{"formula": "the reaction BH2F* → BH2* + F* on Mo(111)", "xc": "rev-vdW-DF2", "remark": "this method missed its lab check", "reaction barrier measured from the adsorbed reactant [eV]": 0.09, "apparent activation barrier, referenced to the gas-phase reactant [eV]": -1.87}
{"formula": "reaction Ru(C2H5)Cp(CO)2* → Ru(C2H4)Cp(CO)2* + H* on Ru(0001) precovered with 7.5 NH per nm²", "case": "A = 1.59 nm²", "xc": "RPBE//rev-vdW-DF2", "remark": "the reactant is unbound in this method, so this means little", "reaction barrier measured from the adsorbed reactant [eV]": 1.27}